First-principles data

Cs₂MoBr₅I (I4mm, tetragonal), biaxially strained by -2.25% in the (001) plane, cell otherwise fixed by PBEsol+DMFT → largest lasting moment of a d shell in the paramagnet 1.885 μB, largest instantaneous moment of a d shell 2.349 μB, mass enhancement of the quasiparticles 3.080
TaV2Ni6Zn3 (Cmmm) by PBEsol+DMFT → largest lasting moment of a d shell in the paramagnet 0.339 μB, largest instantaneous moment of a d shell 1.919 μB, mass enhancement of the quasiparticles 1.366
RuIrO₄ (Pmn2₁, orthorhombic), ε_biax = -1.2% in the (001) plane by PBEsol+DMFT → largest lasting moment of a d shell in the paramagnet 0.374 μB, largest instantaneous moment of a d shell 1.525 μB, mass enhancement of the quasiparticles 1.220
V₅Se₄ (I4/m, tetragonal), in the unit cell of Cr₅Se₄ by PBEsol+DMFT → largest lasting moment of a d shell in the paramagnet 0.472 μB, largest instantaneous moment of a d shell 1.902 μB, mass enhancement of the quasiparticles 1.596
double perovskite Sr₂FeMoO₆ (I4/mmm, tetragonal) by PBEsol+DMFT → largest lasting moment of a d shell in the paramagnet 4.690 μB, largest instantaneous moment of a d shell 4.721 μB
Ru₂CoAl₃ (P4/mmm, tetragonal) by PBEsol+DMFT → largest lasting moment of a d shell in the paramagnet 0.157 μB, largest instantaneous moment of a d shell 1.381 μB, mass enhancement of the quasiparticles 1.253
C10H10FeN4O10 (P-1), at 1.5 GPa by PBEsol+DMFT → largest lasting moment of a d shell in the paramagnet 3.856 μB, largest instantaneous moment of a d shell 3.878 μB
MnCo₂Ge (Fm3̄m, cubic), biaxially strained by +3% in the (001) plane, cell otherwise fixed by PBEsol+DMFT → largest lasting moment of a d shell in the paramagnet 3.473 μB, largest instantaneous moment of a d shell 3.642 μB
FeCo₂Pt₄Ni (P2/m, monoclinic) by PBEsol+DMFT → largest lasting moment of a d shell in the paramagnet 2.628 μB, largest instantaneous moment of a d shell 2.857 μB
NiZn₂O₄ (Imma, orthorhombic) by PBEsol+DMFT → largest lasting moment of a d shell in the paramagnet 0.303 μB, largest instantaneous moment of a d shell 1.233 μB, mass enhancement of the quasiparticles 1.273
Rh2Co3 (I4/mmm), at 4 GPa by PBEsol+DMFT → largest lasting moment of a d shell in the paramagnet 0.892 μB, largest instantaneous moment of a d shell 1.654 μB, mass enhancement of the quasiparticles 2.177
FeRhNi₄ (Amm2, orthorhombic), ε_biax = -1% in the (001) plane by PBEsol+DMFT → largest lasting moment of a d shell in the paramagnet 2.549 μB, largest instantaneous moment of a d shell 2.782 μB
Cu₂SiS₄ (I4̄2m, tetragonal) by PBEsol+DMFT → largest lasting moment of a d shell in the paramagnet 0.041 μB, largest instantaneous moment of a d shell 0.506 μB, mass enhancement of the quasiparticles 1.027
MnS₂ (P3̄m1, trigonal), biaxially strained by +3.6% in the (0001) plane, cell otherwise fixed by PBEsol+DMFT → largest lasting moment of a d shell in the paramagnet 2.983 μB, largest instantaneous moment of a d shell 3.244 μB
RuAu₇ (I4/mmm, tetragonal) by PBEsol+DMFT → largest lasting moment of a d shell in the paramagnet 0.814 μB, largest instantaneous moment of a d shell 1.693 μB, mass enhancement of the quasiparticles 1.445
Cs₅CoSO₂ (P4/mmm, tetragonal) by PBEsol+DMFT → largest lasting moment of a d shell in the paramagnet 1.987 μB, largest instantaneous moment of a d shell 2.113 μB
Pd₄Cd₃ (R3̄, rhombohedral) by PBEsol+DMFT → largest lasting moment of a d shell in the paramagnet 0.008 μB, largest instantaneous moment of a d shell 0.501 μB, mass enhancement of the quasiparticles 1.001
Mn₂Co₄AlGe (R3̄m, rhombohedral) by PBEsol+DMFT → largest lasting moment of a d shell in the paramagnet 3.343 μB, largest instantaneous moment of a d shell 3.538 μB
FeCo₃Al₂ (P4/mmm, tetragonal), [001] axis strained uniaxially by -0.5% by PBEsol+DMFT → largest lasting moment of a d shell in the paramagnet 2.510 μB, largest instantaneous moment of a d shell 2.739 μB
HfZrV₂Se₈ (P2/m, monoclinic), external pressure of 4 GPa by PBEsol+DMFT → largest lasting moment of a d shell in the paramagnet 0.859 μB, largest instantaneous moment of a d shell 1.984 μB, mass enhancement of the quasiparticles 1.757
WNi₃ (Pm3̄n, cubic) by PBEsol+DMFT → largest lasting moment of a d shell in the paramagnet 0.014 μB, largest instantaneous moment of a d shell 1.040 μB, mass enhancement of the quasiparticles 1.141
ScMnIr (Imma, orthorhombic) by PBEsol+DMFT → largest lasting moment of a d shell in the paramagnet 1.946 μB, largest instantaneous moment of a d shell 2.684 μB
MnRhCoGe (F4̄3m, cubic), [111] axis strained uniaxially by +2% by PBEsol+DMFT → largest lasting moment of a d shell in the paramagnet 3.656 μB, largest instantaneous moment of a d shell 3.794 μB
CuCr₅Se₈ (F4̄3m, cubic) by PBEsol+DMFT → largest lasting moment of a d shell in the paramagnet 3.929 μB, largest instantaneous moment of a d shell 4.081 μB
CoPt2Pd2 (I4/mmm), at 5 GPa by PBEsol+DMFT → largest lasting moment of a d shell in the paramagnet 1.283 μB, largest instantaneous moment of a d shell 1.802 μB, mass enhancement of the quasiparticles 1.993
LaNiO3 (Imma) by PBEsol+DMFT → largest lasting moment of a d shell in the paramagnet 0.535 μB, largest instantaneous moment of a d shell 1.342 μB, mass enhancement of the quasiparticles 2.605
CoPd5 (R32) by PBEsol+DMFT → largest lasting moment of a d shell in the paramagnet 1.949 μB, largest instantaneous moment of a d shell 2.057 μB
FeZn2Al6 (P-62m) by PBEsol+DMFT → largest lasting moment of a d shell in the paramagnet 0.179 μB, largest instantaneous moment of a d shell 1.612 μB, mass enhancement of the quasiparticles 1.096
W₂CoAl₃ (R3̄m, rhombohedral), ε_biax = -3% in the (0001) plane by PBEsol+DMFT → largest lasting moment of a d shell in the paramagnet 0.068 μB, largest instantaneous moment of a d shell 1.338 μB, mass enhancement of the quasiparticles 1.137
BaNiIrSi₂ (I4̄m2, tetragonal) by PBEsol+DMFT → largest lasting moment of a d shell in the paramagnet 0.083 μB, largest instantaneous moment of a d shell 0.983 μB, mass enhancement of the quasiparticles 1.086
Pt₃Ni₄Cu (I4/mmm, tetragonal), external pressure of 15 GPa by PBEsol+DMFT → largest lasting moment of a d shell in the paramagnet 0.267 μB, largest instantaneous moment of a d shell 1.040 μB, mass enhancement of the quasiparticles 1.617
MgSrCaFeO₆ (F4̄3m, cubic) by PBEsol+DMFT → largest lasting moment of a d shell in the paramagnet 2.654 μB, largest instantaneous moment of a d shell 2.952 μB